Simulation summary

formula, space group, system, method, remark, result
β-gallium oxide, -, "N–vacancy complex (N_O–V_O), on the O site with 4 Ga neighbours at a mean 2.01 Å and the O site with 3 Ga neighbours at a mean 1.87 Å, net spin 1 μB at charge 0 and 0 μB at charge -1, in a metastable form at charge 0", HISS, "one charge is never the lowest (negative U); such barriers missed their lab check, and real ones can be far lower", "classical barrier for electron capture at charge state 0 (configuration-coordinate diagram) 0.12 eV; activation barrier for capture of an electron at charge 0, Marcus model 0.14 eV"
4H-silicon carbide, -, "C–Mg complex (C_Si–Mg_Si), on the quasi-cubic site of Si and the quasi-cubic site of Si, net spin 1 μB at charge -1 and 0 μB at charge -2", DD-r2SCAN, "from an extrapolated curve; such barriers missed their lab check, and real ones can be far lower", "hole capture barrier Eb (classical, CCD, initial charge state q = -2) 1.19 eV"
monoclinic HfO2, P21/c, "Mg on Hf's site next to interstitial H, net spin 1 μB at charge 0 and 0 μB at charge -1", HSE06, "one charge is never the lowest (negative U); such barriers missed their lab check, and real ones can be far lower", classical barrier for electron capture at charge state 0 (configuration-coordinate diagram) 1.54 eV
diamond cubic Si, Fd-3m, "Cd on Si's site, net spin 2 μB at charge 0 and 1 μB at charge -1", r2SCAN, "the spin is unsure; the carrier changes its orbital on the way; from an extrapolated curve; such barriers missed their lab check, and real ones can be far lower", "hole capture barrier Eb (classical, CCD, initial charge state q = -1) 0.54 eV"